compound  system  functional  remark  result
amorphous oxide with a metal composition of In:Ga:Zn = 5:1:6  In atom (bonded to 4 O; to 5 O without the defect; 2.41 Å from the defect) at an O vacancy holding one H (charge +1; as H on metal; the missing O was bonded to 3 In and 1 Zn; nearest metals Zn at 2.0 Å, In at 2.3 Å, In at 2.4 Å, In at 2.8 Å and In at 2.8 Å)  r2SCAN  such values missed their lab check, which had only other elements; a learned potential made the glass  C_Q(¹¹⁵In) 277 MHz; EFG asymmetry parameter η 0.25
a-InZnO (In:Zn = 2:1)  In atom (neighbours O at 2.04, 2.09, 2.15 and 2.38 Å; H at 1.80 Å; nearest metal In at 3.29 Å; 1.68 Å from the defect) at an O vacancy holding one H (charge +1; as H on metal; the missing O was bonded to 3 In; nearest metals In at 1.7 Å, In at 2.0 Å, In at 3.3 Å, Zn at 3.5 Å and In at 3.6 Å)  r2SCAN  such values missed their lab check, which had only other elements; a learned potential made the glass; includes a lasting rearrangement of the glass  C_Q(¹¹⁵In) -176 MHz; EFG asymmetry parameter η 0.26
a-InGaO (In:Ga = 2:1)  In atom (bonded to 6 O; 2.66 Å from the defect) at interstitial H (charge +1; as a hydroxyl; nearest metals Ga at 2.2 Å, Ga at 2.5 Å, In at 2.7 Å, In at 2.8 Å and Ga at 2.8 Å)  r2SCAN  such values missed their lab check, which had only other elements; a learned potential made the glass  C_Q(¹¹⁵In) 219 MHz; EFG asymmetry parameter η 0.85
amorphous oxide with a metal composition of In:Ga:Zn = 1:3:6  In atom (bonded to 5 O; 3.01 Å from the defect) at interstitial H (charge -1; as a hydroxyl; nearest metals Ga at 2.5 Å, Zn at 2.5 Å, In at 3.0 Å, In at 3.0 Å and Ga at 3.0 Å)  LAK on r2SCAN geometries  such values missed their lab check, which had only other elements; a learned potential made the glass; it may ionize in a larger cell; metals trap two of the electrons, and in HSE06 such forms are almost never as stable as charge +1  C_Q(¹¹⁵In) -211 MHz
amorphous oxide with a metal composition of In:Ga:Zn = 3:2:1  In atom (with a share of the trapped electrons; neighbours O at 2.19, 2.20, 2.25, 2.33 and 2.50 Å; nearest metal In at 2.95 Å; 2.49 Å from the defect) at an O vacancy holding one H (charge -1; as H on metal; the missing O was bonded to 1 In, 1 Ga and 1 Zn; nearest metals In at 1.9 Å, Ga at 2.0 Å, Zn at 2.4 Å, In at 2.5 Å and Ga at 3.0 Å)  r2SCAN  such values missed their lab check, which had only other elements; a learned potential made the glass; it may ionize in a larger cell; metals trap two of the electrons, and in HSE06 such forms are almost never as stable as charge +1; includes a lasting rearrangement of the glass  C_Q(¹¹⁵In) 163 MHz; EFG asymmetry parameter η 0.79
amorphous In-Ga-Zn oxide (In:Ga:Zn = 10:1:1)  In atom (bonded to 5 O; 3.65 Å from the defect) at interstitial H (charge +1; as a hydroxyl; nearest metals In at 2.8 Å, Zn at 2.8 Å, In at 2.9 Å, Ga at 3.4 Å and In at 3.7 Å)  LAK on r2SCAN geometries  such values missed their lab check, which had only other elements; a learned potential made the glass; includes a lasting rearrangement of the glass  C_Q(¹¹⁵In) -151 MHz
amorphous oxide with a metal composition of In:Ga:Zn = 5:1:3  In atom (neighbours O at 2.07, 2.13, 2.14, 2.16 and 2.26 Å; nearest metal Zn at 3.09 Å; 3.61 Å from the defect) at interstitial H (charge +1; as a hydroxyl; nearest metals In at 2.5 Å, In at 2.6 Å, Zn at 2.6 Å, In at 2.7 Å and Zn at 2.7 Å)  HSE06 on r2SCAN geometries  such values missed their lab check, which had only other elements; a learned potential made the glass  C_Q(¹¹⁵In) 282 MHz; EFG asymmetry parameter η 0.80
amorphous oxide with a metal composition of In:Ga:Zn = 3:1:1  In atom (bonded to 6 O; 3.81 Å from the defect) at an O vacancy holding two H (charge +2; as one H on metal and a hydroxyl; the missing O was bonded to 2 In and 1 Ga; nearest metals Ga at 1.7 Å, In at 2.3 Å, In at 2.9 Å, In at 3.3 Å and Zn at 3.4 Å)  r2SCAN  such values missed their lab check, which had only other elements; a learned potential made the glass; includes a lasting rearrangement of the glass  C_Q(¹¹⁵In) -245 MHz; EFG asymmetry parameter η 0.86
a-InZnO (In:Zn = 1:1)  In atom (bonded to 5 O; 3.85 Å from the defect) at an O vacancy holding one H (charge -1; as H on metal; the missing O was bonded to 1 In and 2 Zn; nearest metals Zn at 1.8 Å, In at 2.4 Å, Zn at 2.4 Å, In at 3.4 Å and Zn at 3.7 Å)  LAK on r2SCAN geometries  such values missed their lab check, which had only other elements; a learned potential made the glass; it may ionize in a larger cell; metals trap two of the electrons, and in HSE06 such forms are almost never as stable as charge +1  C_Q(¹¹⁵In) 196 MHz
a-InGaO (In:Ga = 1:5)  In atom (bonded to 5 O; 3.42 Å from the defect) at interstitial H (charge -1; as H on metal; nearest metals Ga at 1.5 Å, Ga at 2.3 Å, Ga at 2.9 Å, Ga at 3.3 Å and In at 3.4 Å)  LAK on r2SCAN geometries  such values missed their lab check, which had only other elements; a learned potential made the glass; usually not the lowest form at this charge  C_Q(¹¹⁵In) 258 MHz
a-InGaO (In:Ga = 3:1)  In atom (bonded to 5 O; to 6 O without the defect; 2.45 Å from the defect) at an O vacancy holding two H (charge +2; as one H on metal and a hydroxyl; the missing O was bonded to 3 In and 1 Ga; nearest metals In at 2.1 Å, Ga at 2.2 Å, In at 2.2 Å, In at 2.5 Å and In at 3.4 Å)  LAK on r2SCAN geometries  such values missed their lab check, which had only other elements; a learned potential made the glass  C_Q(¹¹⁵In) -246 MHz
InGaZnO₄ (amorphous, quench rate = 270 K/ps)  In atom (bonded to 6 O; 2.79 Å from the defect) at an O vacancy (charge +2; the missing O was bonded to 1 In and 2 Ga; nearest metals Ga at 2.0 Å, In at 2.1 Å, In at 2.8 Å, Ga at 3.0 Å and Ga at 3.1 Å)  HSE06 on r2SCAN geometries  such values missed their lab check, which had only other elements; a learned potential made the glass  C_Q(¹¹⁵In) 55 MHz